Calculated properties

formula  symmetry  system  functional  remark  result
Li on Zr's site in amorphous Ni50Zr50  -  mean over sites  r2SCAN  not checked against measurements; a learned potential made the glass; only 1 site gave a value; sites were chosen for an easy hop of the host's atom  binding energy to a neighbouring Zr vacancy (positive if they attract) -0.15 eV; barrier to hop into a neighbouring Zr vacancy 0.07 eV
adsorbate-free TiN(100)  -  one impact of a neutral 25 eV H atom, incident along the normal, aimed at a point 0.1 Å from the highest Ti atom, on a line that passes 0.10 Å from Ti 0.2 Å below the top and 0.10 Å from N 2.2 Å below the top, slab at 0 K, at the moment of the greatest force on the projectile  r2SCAN molecular dynamics  the pseudopotentials make the closest collision's repulsion too high; one trajectory, not a mean; leaves out the loss to the electrons, which may be larger  force on the projectile 124.5 eV/Å; distance from the projectile to the nearest Ti atom 0.72 Å; depth of the projectile (below the host's highest atom, negative above it) -0.53 Å; kinetic energy of the projectile 0.50 eV
orthorhombic PdSi  Pnma, #62  free-standing 0.57 nm diameter [010] nanowire, Pd3Si3 per period, 6 atoms in total  PBEsol + non-self-consistent spin-orbit coupling on rescaled r2SCAN geometries  -  density of states at the Fermi level 0.484 states/(eV atom)
H2/aminated m-HfO2(001) (3.8 μ-NH2 and 3.8 μ-OH per nm²)  -  molecular adsorption, coverage 0.95 nm⁻²  r2SCAN+rVV10  the surface is metastable, as it has a lower form  shortest nonbonded distance from adsorbate H to surface Hf 2.85 Å; largest change in H-H bond length on adsorption 0.008 Å